Simulation summary

With HSE06 ΔSCF on r2SCAN+rVV10 geometries, we obtain for a surface O atom (bonded to 2 Ti, and to Zr of the adsorbate; level with the adsorbate-free surface's top heavy atom; one of 2 alike) beside intact adsorbed ZrCl4 on TiO₂(101) (anatase, clean surface) (coverage 0.86 per nm²) (remark: its lab check passed, but had no case like this) a binding energy E_b of the oxygen 1s level with respect to the vacuum level of the surface without adsorbates (calibrated to one measured line) of 535.83 eV and an O 1s CLS relative to the substrate component of 0.18 eV.
With r2SCAN ΔSCF on r2SCAN+rVV10 geometries, we obtain for a surface O atom (bonded to 3 Hf, and to B of the adsorbate; 2.7 Å below the adsorbate-free surface's top heavy atom) beside intact adsorbed BF3 on amorphous HfO₂ with 6.7 F atoms/nm² (coverage 0.84 per nm²) (remark: its lab check passed, but had no case like this; one small patch, and a learned potential made the glass; the surface is metastable, as it has a lower form) a binding energy E_b of the oxygen 1s level with respect to the vacuum level of the surface without adsorbates (calibrated to one measured line) of 537.23 eV, an O 1s CLS relative to the substrate component of 1.60 eV, an initial-state contribution to the O 1s core-level shift relative to the substrate peak of 0.84 eV and a relaxation contribution to the O 1s chemical shift with respect to the substrate peak of 0.76 eV.
With HSE06 ΔSCF on r2SCAN+rVV10 geometries, we obtain for a surface O atom (bonded to Ge, and to Al of the adsorbate; level with the adsorbate-free surface's top heavy atom) beside the adsorbed product of the step O-H* + AlMe3 → O-AlMe2* + CH4 on Ge(100)-(2×1) slab with one OH at the same end of every dimer in a row and one H at the opposite end (coverage 0.78 per nm²) (remark: its lab check passed, but had no case like this; the product may have lower forms) a binding energy E_b of the oxygen 1s level with respect to the vacuum level of the surface without adsorbates (calibrated to one measured line) of 534.24 eV.
With PBEsol ΔSCF on r2SCAN geometries, we obtain for an O atom (bonded to 3 Al at 1.76 to 2.01 Å; 3.5 Å from the defect's centre; 3.5 Å into the amorphous Al2O3 from the electrode's outer plane) at La on Al's site (2.4 Å into the amorphous Al2O3 from the electrode's outer plane) in a stack of amorphous Al₂O₃ layer between (110)-oriented molybdenum electrodes with an additional 6.2 oxygen atoms per square nanometre (remark: atoms' shifts narrowly missed their lab check; one small model of the interface; the stack has a lower, rebuilt form; the oxide's binding energies are probably too high) an O 1s XPS peak position in binding energy (E_F = 0, calibrated to one measured peak) of 531.90 eV.
With r2SCAN ΔSCF on r2SCAN+rVV10 geometries, we obtain for an O atom (in C4H12NO3Si; bonded to 2 O; accepting an H bond from O) of the adsorbed product of the step O-SiH2(NEt2)* + O3 → O-SiH2(NEtCHMe-OOOH)* (earlier: SiH2(NEt2)2 binds at O-H and loses NEt2 as HNEt2) on α-cristobalite SiO2(101) with 4.9 single silanols per nm² (coverage 0.61 per nm²) (remark: its lab check passed, but had no case like this; the product may have lower forms; less sure, as electrons probably drifted into a level that the hole pulls down) a binding energy E_b of the oxygen 1s level with respect to the vacuum level of the surface without adsorbates (calibrated to one measured line) of 540.62 eV, an O 1s CLS relative to the substrate component of 2.65 eV and a relaxation contribution to the O 1s chemical shift with respect to the substrate peak of -0.73 eV.
With PBEsol ΔSCF on r2SCAN+rVV10 geometries, we obtain for a surface O atom (bonded to H and Zn, and to Ti of the adsorbate; 0.7 Å above the adsorbate-free surface's top heavy atom) beside the adsorbed product of the step O-H* + Ti(OiPr)4 → O-Ti(OiPr)3* + iPrOH on hydroxyl-terminated wurtzite ZnO(0001) with bridging OH at a surface density of 5.6 nm⁻² (coverage 0.92 per nm²) (remark: its lab check passed, but had no case like this; the slab has an unscreened polarization field; the slab's own field lowers the top's lines by roughly 0.2 eV against the substrate's; the product may have lower forms) a binding energy E_b of the oxygen 1s level with respect to the vacuum level of the surface without adsorbates (calibrated to one measured line) of 534.00 eV and an O 1s CLS relative to the substrate component of 0.48 eV.
With PBEsol ΔSCF on r2SCAN+rVV10 geometries, we obtain for an O atom (bonded to Ru, and to Si of the surface; one of 2 alike) of intact adsorbed RuO4 on Si₀.₅Ge₀.₅(100)-(2×1) with the dangling bond of every dimer atom saturated by one Cl (coverage 0.82 per nm²) (remark: its lab check passed, but had no case like this; one random arrangement of the alloy; at best metastable, as a reacted form is lower; a bond of the surface opens; less sure, as electrons probably drifted into a level that the hole pulls down) a binding energy E_b of the oxygen 1s level with respect to the vacuum level of the surface without adsorbates (calibrated to one measured line) of 536.68 eV.
Calculations on a surface O atom (bonded to 2 H and Ga; donating an H bond to O; 0.1 Å below the adsorbate-free surface's top heavy atom) beside reacted acetylacetone (enol) (split into C5H7O2 (on Ga) and H (on O)) on hydroxylated β-Ga₂O₃(010) surface with 5.8 terminal and 5.8 bridging OH groups per nm² (coverage 0.73 per nm²) with HSE06 ΔSCF on r2SCAN+rVV10 geometries (remark: its lab check passed, but had no case like this; other products may be lower) yield a binding energy E_b of the oxygen 1s level with respect to the vacuum level of the surface without adsorbates (calibrated to one measured line) of 538.78 eV and an O 1s CLS relative to the substrate component of 3.02 eV.
Calculations on an O atom (in C4H11O3Si; bonded to H and Si; accepting an H bond from O, donating an H bond to O) of the adsorbed product of the step O-Si(OEt)3* + H2O → O-Si(OH)(OEt)2* + EtOH (earlier: Si(OEt)4 binds at O-H and loses OEt as EtOH) on amorphous InGaZnO₄ bearing 6.9 OH groups per square nanometer (coverage 0.86 per nm²) with PBEsol ΔSCF on r2SCAN+rVV10 geometries (remark: its lab check passed, but had no case like this; one small patch, and a learned potential made the glass; the surface is metastable, as it has a lower form; the product may have lower forms) yield a binding energy E_b of the oxygen 1s level with respect to the vacuum level of the surface without adsorbates (calibrated to one measured line) of 536.36 eV and an O 1s CLS relative to the substrate component of 1.71 eV.
Calculations on an O atom (in C10H14CuO4; bonded to C and Cu; one of 2 alike) of the adsorbed product of the step Cu(acac)2 → Cu(acac)* + acac* on bare Cu(111) surface (coverage 1.14 per nm²) with r2SCAN ΔSCF on r2SCAN+rVV10 geometries (remark: its lab check passed, but had no case like this; the product may have lower forms) yield an O 1s core-level binding energy (CLBE, Fermi-level reference, aligned to one measured peak) of 530.96 eV.
With HSE06 ΔSCF on r2SCAN+rVV10 geometries, we obtain for an O atom (in AlHO; bonded to H and Al) of the adsorbed product of the step (O)2AlCl* + H2O → (O)2Al(OH)* + HCl (earlier: AlCl3 monomer binds at O-H and loses Cl as HCl, then the grafted group loses Cl as HCl to another O-H) on α-Al₂O₃ (0001) (hydroxylated, bridging OH: 15.3 nm⁻²) (coverage 0.73 per nm²) (remark: its lab check passed, but had no case like this; the product may have lower forms) a binding energy E_b of the oxygen 1s level with respect to the vacuum level of the surface without adsorbates (calibrated to one measured line) of 535.42 eV and an O 1s CLS relative to the substrate component of 1.27 eV.
With r2SCAN ΔSCF on r2SCAN+rVV10 geometries, we obtain for a surface O atom (bonded to H and Ga, and to Zn of the adsorbate; donating an H bond to O; level with the adsorbate-free surface's top heavy atom; one of 3 alike) beside the adsorbed product of the step O-H* + ZnEt2 → O-ZnEt* + C2H6 on GaN(0001) surface with 3/4 of the topmost Ga atoms terminated by OH and the remaining 1/4 by H₂O (coverage 0.95 per nm²) (remark: its lab check passed, but had no case like this; the slab has an unscreened polarization field; the surface is metastable, as it has a lower form; the slab's own field lowers the top's lines by roughly 0.2 eV against the substrate's; the product may have lower forms) a binding energy E_b of the oxygen 1s level with respect to the vacuum level of the surface without adsorbates (calibrated to one measured line) of 536.29 eV.